First-principles data

dissociation of Ta(CH₃)₂Cl₂* into Ta(CH₃)₂Cl* and Cl* on N-terminated ε-TaN(10-11) by harmonic transition-state theory on r²SCAN+rVV10//rev-vdW-DF2 (remark: the same calculation in rev-vdW-DF2 missed its lab check on barriers) => log10(k_f/s⁻¹) at 200 °C 12.6, log10(k_f/s⁻¹) at 300 °C 12.8, log10(k_f/s⁻¹) at 400 °C 13.0, log10 of the site-normalized backward rate constant in s⁻¹ at unit coverages, 300 °C 5.2
H-transfer step from adsorbed CHC(O)CH₂O to the Cu(111) surface, CHC(O)CH₂O* → CHC(O)CHO* + H* by harmonic transition-state theory on RPBE//rev-vdW-DF2 => log10(k_f/s⁻¹) at 200 °C 3.3, log10(k_f/s⁻¹) at 300 °C 5.1, log10(k_f/s⁻¹) at 400 °C 6.4, log10 of the site-normalized backward rate constant in s⁻¹ at unit coverages, 300 °C 0.3
surface reaction CH₂CH(C)O(ads) + O(ads) → CHCH(C)O(ads) + OH(ads) on Rh(211) by harmonic transition-state theory on RPBE//rev-vdW-DF2 => log10 of the forward rate constant in s⁻¹ at 200 °C, per site at unit coverages -4.3, log10 of the forward rate constant in s⁻¹ at 300 °C, per site at unit coverages -1.3, log10 of the forward rate constant in s⁻¹ at 400 °C, per site at unit coverages 0.9, log10 of the site-normalized backward rate constant in s⁻¹ at unit coverages, 300 °C 0.3
C₂H₂(ads) → CHC(ads) + H(ads) on Si-terminated NiSi₂(111) by harmonic transition-state theory on optB88-vdW//rev-vdW-DF2 (remark: the same calculation in rev-vdW-DF2 missed its lab check on barriers) => log10(k_f/s⁻¹) at 200 °C -1.3, log10(k_f/s⁻¹) at 300 °C 1.3, log10(k_f/s⁻¹) at 400 °C 3.2, log10 of the site-normalized backward rate constant in s⁻¹ at unit coverages, 300 °C 6.9, log10 of the reactive sticking coefficient at 300 °C -0.4
Al–Cl bond cleavage (Al(CH₃CH(CH₂)CH₃)2Cl* → Al(CH₃CH(CH₂)CH₃)2* + Cl*) on the Al/Sc termination of Al₃Sc(111) by harmonic transition-state theory on optB88-vdW//rev-vdW-DF2 (remark: the same calculation in rev-vdW-DF2 missed its lab check on barriers; no saddle, as the path falls straight to the products) => log10(k_f/s⁻¹) at 200 °C 10.3, log10(k_f/s⁻¹) at 300 °C 10.6, log10(k_f/s⁻¹) at 400 °C 10.9, log10 of the site-normalized backward rate constant in s⁻¹ at unit coverages, 300 °C 9.6, log10 of the reactive sticking coefficient at 300 °C 0.0
reaction cyclo[CH₂CH₂CH₂CHCH]* → cyclo[CH₂CH₂CHCHCH]* + H* on Al-terminated Al₃Ti(110) by harmonic transition-state theory on RPBE//rev-vdW-DF2 (remark: the reactant is unbound in this method, so this means little) => log10(k_f/s⁻¹) at 200 °C -0.4, log10(k_f/s⁻¹) at 300 °C 1.7, log10(k_f/s⁻¹) at 400 °C 3.3
the reaction SiClN(CH3)2* → N(CH3)2* + SiCl* on Si-terminated hexagonal MoSi2(10-11) by harmonic transition-state theory on RPBE//rev-vdW-DF2 (remark: the surface itself rearranges) => log10(k_f/s⁻¹) at 200 °C 9.6, log10(k_f/s⁻¹) at 300 °C 10.3, log10(k_f/s⁻¹) at 400 °C 10.7, log10 of the site-normalized backward rate constant in s⁻¹ at unit coverages, 300 °C 7.5
the reaction SiBr2CH3* → SiBrCH3* + Br* on Si-terminated C49-TiSi2(021) (axes a < c < b) by harmonic transition-state theory on r²SCAN+rVV10//rev-vdW-DF2 (remark: the same calculation in rev-vdW-DF2 missed its lab check on barriers; no saddle, as the path falls straight to the products) => log10(k_f/s⁻¹) at 200 °C 8.4, log10(k_f/s⁻¹) at 300 °C 9.2, log10(k_f/s⁻¹) at 400 °C 9.8, log10 of the site-normalized backward rate constant in s⁻¹ at unit coverages, 300 °C 2.9
reaction RuCp(CO)2* → RuCp(CO)* + CO* on Ru(0001) by harmonic transition-state theory on optB88-vdW//rev-vdW-DF2 (remark: the same calculation in rev-vdW-DF2 missed its lab check on barriers) => log10(k_f/s⁻¹) at 200 °C 10.9, log10(k_f/s⁻¹) at 300 °C 11.3, log10(k_f/s⁻¹) at 400 °C 11.6, log10 of the site-normalized backward rate constant in s⁻¹ at unit coverages, 300 °C 8.5
MoF dissociation step (MoF(a) → Mo(a) + F(a)) on Mo(110) with an existing carbon adlayer of 8.9 atoms/nm², in-plane cell area 1.12 nm² by harmonic transition-state theory on RPBE//rev-vdW-DF2 (remark: the surface itself rearranges; the layer rearranges into a higher form than its reference, and a lower one may exist; the layer has a lower arrangement that the search missed; the barrier may be too high, as the path starts above the reactants' lowest state; may include a further rebuilding of the surface; the barrier may be too low, as DFT didn't follow the whole path) => log10(k_f/s⁻¹) at 200 °C 2.3, log10(k_f/s⁻¹) at 300 °C 4.0, log10(k_f/s⁻¹) at 400 °C 5.3
(CH₃)₃CN* dissociation to CH₃C(CH₂)(CH₃)N* and H* on the Mo/N termination of β-Mo₂N(001) by harmonic transition-state theory on r²SCAN+rVV10//rev-vdW-DF2 (remark: the same calculation in rev-vdW-DF2 missed its lab check on barriers) => log10(k_f/s⁻¹) at 200 °C 5.0, log10(k_f/s⁻¹) at 300 °C 6.3, log10(k_f/s⁻¹) at 400 °C 7.3, log10 of the site-normalized backward rate constant in s⁻¹ at unit coverages, 300 °C 4.9
the reaction Si2H6* + Br* → SiH3SiH2* + HBr* on Si-terminated ZrSi2(021) (axes c < a < b) by harmonic transition-state theory on rev-vdW-DF2 (remark: this method missed its lab check on barriers; a pose with a barely broken bond is lower; probably too high; only an estimate, as no saddle converged) => log10 of the forward rate constant in s⁻¹ at 200 °C, per site at unit coverages 3.5, log10 of the forward rate constant in s⁻¹ at 300 °C, per site at unit coverages 5.3, log10 of the forward rate constant in s⁻¹ at 400 °C, per site at unit coverages 6.6